First-principles data

r2SCAN predicts that Ti3Cu2In2 (space group #65) has a mean Bader charge on titanium atoms of 1.09 e, a mean Bader charge on copper atoms of -0.79 e and a mean Bader charge on indium atoms of -0.85 e.

r²SCAN+U gives LaCrWO6 (space group #163) a mean Bader charge on lanthanum atoms of 2.31 e, a mean Bader charge on chromium atoms of 1.88 e, a mean Bader charge on tungsten atoms of 3.21 e and a mean Bader charge on oxygen atoms of -1.23 e.

r2SCAN predicts that K2Na2LiReO6 (space group #12) has a mean Bader charge on potassium atoms of 0.82 e, a mean Bader charge on sodium atoms of 0.88 e, a mean Bader charge on lithium atoms of 0.91 e, a mean Bader charge on rhenium atoms of 3.11 e and a mean Bader charge on oxygen atoms of -1.24 e.

r2SCAN predicts that La2Co2SnC (space group #71) has a mean Bader charge on lanthanum atoms of 1.46 e, a mean Bader charge on cobalt atoms of -0.41 e, a mean Bader charge on tin atoms of -0.77 e and a mean Bader charge on carbon atoms of -1.33 e.

r²SCAN+rVV10 gives LaPS4 (space group #11) a mean Bader charge on lanthanum atoms of 1.98 e, a mean Bader charge on phosphorus atoms of 1.69 e and a mean Bader charge on sulfur atoms of -0.92 e.

r²SCAN+U gives V4O5F7 (space group #1) a mean Bader charge on vanadium atoms of 2.33 e, a mean Bader charge on oxygen atoms of -0.87 e and a mean Bader charge on fluorine atoms of -0.71 e.

r²SCAN+rVV10 gives C5H8N2S (space group #63) a mean Bader charge on carbon atoms of 0.42 e, a mean Bader charge on hydrogen atoms of 0.08 e, a mean Bader charge on nitrogen atoms of -1.32 e and a mean Bader charge on sulfur atoms of -0.13 e.

r²SCAN+U+rVV10 predicts that LiMnBr4 (space group P2/m) has a mean Bader charge on lithium atoms of 0.90 e, a mean Bader charge on manganese atoms of 1.42 e and a mean Bader charge on bromine atoms of -0.58 e.

r²SCAN+U predicts that Cu2Cd(SeO3)2Cl2 (space group #15) has a mean Bader charge on copper atoms of 1.27 e, a mean Bader charge on cadmium atoms of 1.30 e, a mean Bader charge on selenium atoms of 2.11 e, a mean Bader charge on chlorine atoms of -0.65 e and a mean Bader charge on oxygen atoms of -1.13 e.

r²SCAN+rVV10 predicts that SrTeSe2 (space group #6) has a mean Bader charge on strontium atoms of 1.51 e, a mean Bader charge on tellurium atoms of 0.28 e and a mean Bader charge on selenium atoms of -0.90 e.

r2SCAN predicts that Y2FeNiC (space group #123) has a mean Bader charge on yttrium atoms of 1.66 e, a mean Bader charge on iron atoms of -0.06 e, a mean Bader charge on nickel atoms of -1.42 e and a mean Bader charge on carbon atoms of -1.83 e.

r2SCAN predicts that LaCuSiN (space group #129) has a mean Bader charge on lanthanum atoms of 1.75 e, a mean Bader charge on copper atoms of -0.33 e, a mean Bader charge on silicon atoms of 0.64 e and a mean Bader charge on nitrogen atoms of -2.06 e.